First-principles data

| crystal | symmetry | system | functional | remark | result |
|---|---|---|---|---|---|
| In-Ga-Zn oxide (amorphous, 1:3:2 metal atomic ratio) | - | O atom (bonded to 1 Ga and 3 Zn; 3.10 Å from the defect) at an O vacancy (charge 0; the missing O was bonded to 2 In and 2 Zn; nearest metals Zn at 1.4 Å, In at 1.8 Å, Zn at 2.3 Å, In at 3.1 Å and Zn at 3.2 Å) | HSE06 on r²SCAN geometries | such values missed their lab check; a learned potential made the glass; the sign means little, as η is near 1 | ¹⁷O C_Q 2.27 MHz |
| carbon-doped oxide (SiCOH) with one CH3 per Si (amorphous Si$_{22}$C$_{22}$O$_{33}$H$_{66}$ model) | - | reaction Si-CH3 + CH3OH → Si-OCH3 + CH4 of one molecule with one Si-CH3 bond, in the TS for one 1.84 Å bond picked for low TS energy, with 3 O and 1 C on the attacked Si and 3 H and 1 Si on the leaving C, whose other bonds make 111°, 111° and 112° with the reacting bond | r²SCAN+rVV10 | the glass is a bond-switching model | net charge on the attacked Si by Bader partitioning 3.19 e; net atomic charge of the leaving C from Bader analysis -0.66 e; partial charge (Bader) on the molecule's O -1.30 e; partial charge (Bader) on the transferred H 0.41 e |
| alpha-Ti | P6$_{3}$/mmc | V$_{\mathrm{Ti}}$-mediated Ni$_{\mathrm{Ti}}$ diffusion, path: the lowest for long-range travel within one plane | RPBE | a rival form or path lies close; the same calculation in PBEsol missed its lab check | volume of migration, defined as +∂E$_{m}$/∂p 3.1 Å³; biaxial strain sensitivity of the activation energy for migration, (001) plane, tension positive -40 meV/%; min. dE_m/dε over orientations (uniaxial stress ∥ [100], tensile ε > 0) -26 meV/%; largest (most positive) strain coefficient of the migration energy among orientations, under uniaxial tension along [100] 16 meV/% |
| bare TiN(100) | - | surface Ti atom (bonded to 5 N, and to Cl of the adsorbate; level with the adsorbate-free surface's top heavy atom; one of 2 alike) beside the adsorbed product of the step TiCl4 → TiCl3* + Cl*, coverage 0.86 per nm² | RPBE ΔSCF on r²SCAN+rVV10 geometries | its lab check passed, but had no case like this; not fully relaxed in its magnetic state; its calibration, in a metal, may not carry over; the product may have lower forms | Ti 2p3/2 core-level binding energy relative to E$_{F}$ (calibrated against one experimental peak) 454.85 eV |